First-principles data

compound  system  method  remark  absolute IR intensity A per cell (E-field perpendicular to the surface) [km/mol]
hydroxylated monoclinic HfO2(001), with 7.6 bridging OH per nm²  band of the O-H stretch of OH bonded to two Hf (the higher in wavenumber of 2 such; one mode per cell) at the reacting site after the step O-H* + O-MoO2Cl* → (O)2MoO2* + HCl (earlier: MoO2Cl2 binds at O-H and loses Cl as HCl), 1.1 nm² cell  rev-vdW-DF2  not checked against measurements; the product may have lower forms  14
Q³ α-cristobalite SiO2(101) surface (4.9 SiOH nm⁻²)  band of the rock of CH3 bonded to Si (the highest in wavenumber of 3 such; 3 modes per cell) at the reacting site before the step O-SiMe3* + GaMe3 → O-GaMe2* + SiMe4 (earlier: SiMe3(NMe2) binds at O-H and loses NMe2 as HNMe2), 1.6 nm² surface cell  r2SCAN+rVV10  not checked against measurements  33
pristine Ru(0001) slab  band of the bend of CH bonded to two C and Ru (the 2nd highest in wavenumber of 6 such; one mode per cell) at the reacting site after the step RuCp2 → C10H9Ru* + H* (RuCp2 dissociates at a C-H bond of a ring), 1.0 nm² surface cell  rev-vdW-DF2  not checked against measurements; the product may have lower forms  0.0
otherwise hydrogen-saturated 2×1 silicon (001) surface  band of the antisymmetric Ge-H stretch of GeH3 bonded to Ge (2 modes per cell) at the reacting site after the step Ge2H6(g) → Ge2H5* + H* (at the two atoms of one dimer (bare Ge and bare Ge)), 2.4 nm² surface cell  rev-vdW-DF2  not checked against measurements; the product may have lower forms  78
β-Si3N4(0001) with 6.0 NH2/nm² and 6.0 NH/nm²  band of the C-C stretch of CH3 bonded to C (the 3rd highest in wavenumber of 3 such; 2 modes per cell) at the reacting site after the step N-H* + Mo(NtBu)2(NMe2)2 → N-Mo(NtBu)2(NMe2)* + HNMe2, 1.5 nm² surface cell  rev-vdW-DF2  not checked against measurements; the product may have lower forms  0.6
bare Mo(110)  band of the symmetric Mo-F stretch of F bonded to three Mo (2 modes per cell) at the reacting site before the step WF4* → WF3* + F* (earlier: WF6 dissociates at its bond to F, then the fragment gives F to the face), 1.1 nm² cell  r2SCAN+rVV10  not checked against measurements  5.1
amorphous InGaZnO4 with 6.9 OH/nm²  band of the scissor of CH2 bonded to C and Zn (one mode per cell) at the reacting site before the step O-H* + O-ZnEt* → (O)2Zn* + C2H6 (earlier: ZnEt2 binds at O-H and loses Et as C2H6), 1.2 nm² surface cell  DFT (PBEsol)  not checked against measurements; one small patch, and a learned potential made the glass  0.8